Calculated properties

1. ScNbN₂Br₂ [Pmm2, No. 25]: LDA (remark: doubtful: it includes the strain energy of another functional's geometry) formation energy -1.71 eV per atom
2. ordered PbS₀.₆Se₀.₄ (11-20) [R-3m, No. 166], film thickness 8.5 Å: LDA calculated band gap 1.03 eV
3. InAl₂N₃ (11-20) [P3m1, No. 156], film thickness 6.5 Å: GGA-PBE mean distance to the nearest neighbour 1.884 Å, distance between the film's outermost nuclei 5.437 Å, shortest distance between two atoms 1.792 Å
4. Li₈P₂BrCl [P2/m, No. 10], neutral missing P atom (v_P) (site 2 of 2), 24-atom supercell: LDA (remark: doubtful: the moment doesn't fit the electron count, so bands are partly filled on this k-mesh) net spin moment of the cell 0.713 μB, largest spin moment on one atom 0.024 μB